{"compound": "triclinic C4H8Br4STe", "space_group": "P-1", "method": "r2SCAN+rVV10", "calculated band gap E_g [eV]": 2.22}